compound & space group & system & observed & functional & remark & result \\
\hline
N₂ScY & P4/mmm & - & - & r2SCAN & - & shear modulus (Hill average) 142.8 GPa; Young's modulus (Hill average) 341.0 GPa; elastic constant C11 376.8 GPa; elastic constant C12 83.89 GPa; elastic constant C13 95.11 GPa \\
Sr2ZrRuO6 & P4/mmm & - & - & SevenNet-0 (machine-learned potential) & - & shear modulus (Hill average) 67.03 GPa; Young's modulus (Hill average) 175.6 GPa; elastic constant C11 246.9 GPa; elastic constant C12 133.4 GPa; elastic constant C13 92.47 GPa; elastic constant C33 257.2 GPa \\
Cd₄Mg₂S₃Se₃ & P3̄m1 & - & - & MACE-MPA-0 (machine-learned potential) & - & shear modulus (Hill average) 27.93 GPa; Young's modulus (Hill average) 73.06 GPa; elastic constant C11 102.4 GPa; elastic constant C12 44.73 GPa; elastic constant C13 42.94 GPa; elastic constant C33 104.0 GPa \\
Al₅CoCu₃ & P2/m & - & - & SevenNet-0 (machine-learned potential) & - & shear modulus (Hill average) 27.11 GPa; Young's modulus (Hill average) 73.58 GPa; Poisson's ratio (Hill average) 0.357; longitudinal speed of sound in a polycrystal 5.157 km/s; transverse speed of sound in a polycrystal 2.431 km/s; elastic Debye temperature 326.9 K \\
FePd₃ & Pm3̄m & at the lattice parameters of Ni₃Fe & - & MACE-MPA-0 (machine-learned potential) & - & shear modulus (Hill average) 190.8 GPa; Young's modulus (Hill average) 518.2 GPa; elastic constant C11 776.2 GPa; elastic constant C12 525.2 GPa; elastic constant C44 252.6 GPa; Poisson's ratio (Hill average) 0.358 \\
GeSi & P6̄m2 & - & - & GFN1-xTB (tight binding) & - & shear modulus (Hill average) 37.49 GPa; Young's modulus (Hill average) 96.54 GPa; elastic constant C11 133.7 GPa; elastic constant C12 51.50 GPa; elastic constant C13 40.85 GPa; elastic constant C33 147.7 GPa \\
IrMo₄Nb₂Pt & Pm & - & - & PET-OMAD-S (machine-learned potential) & - & shear modulus (Hill average) 90.37 GPa; Young's modulus (Hill average) 241.8 GPa; Poisson's ratio (Hill average) 0.338; longitudinal speed of sound in a polycrystal 5.399 km/s; transverse speed of sound in a polycrystal 2.671 km/s; elastic Debye temperature 356.7 K \\
Fe7PtPd6 & P4/mmm & - & - & EAM (force field) & - & shear modulus (Hill average) 55.86 GPa; Young's modulus (Hill average) 151.8 GPa; elastic constant C11 275.4 GPa; elastic constant C12 109.3 GPa; elastic constant C13 161.0 GPa; elastic constant C33 202.3 GPa \\
AgIn₂Pt₄Zn & P4/mmm & - & - & PET-OMat-S (machine-learned potential) & - & shear modulus (Hill average) 48.17 GPa; Young's modulus (Hill average) 130.8 GPa; elastic constant C11 192.5 GPa; elastic constant C12 133.4 GPa; elastic constant C13 128.4 GPa; elastic constant C33 210.0 GPa \\
rock salt tin(II) selenide & Fm3̄m & - & SnSe (Pnma): Poisson's ratio = 0.37 (ultrasonic pulse echo); SnSe (α, Pnma): shear modulus = 16 GPa, Young's modulus = 39 GPa & SevenNet-l3i5 (machine-learned potential) & - & shear modulus (Hill average) 21.36 GPa; Young's modulus (Hill average) 55.79 GPa; elastic constant C11 109.8 GPa; elastic constant C12 17.07 GPa; elastic constant C44 11.96 GPa; Poisson's ratio (Hill average) 0.306 \\
CN₅TaV₅ & P3m1 & - & - & PET-OMAD-S (machine-learned potential) & - & shear modulus (Hill average) 149.8 GPa; Young's modulus (Hill average) 383.1 GPa; elastic constant C11 464.2 GPa; elastic constant C12 177.9 GPa; elastic constant C13 214.2 GPa; elastic constant C33 459.6 GPa \\
TiNi2Au & Fm-3m & - & - & EAM (force field) & doubtful: the cell is unstable against strain in DFT & shear modulus (Hill average) 31.05 GPa; Young's modulus (Hill average) 86.52 GPa; elastic constant C11 141.7 GPa; elastic constant C12 131.3 GPa; elastic constant C44 80.45 GPa; Poisson's ratio (Hill average) 0.393 \\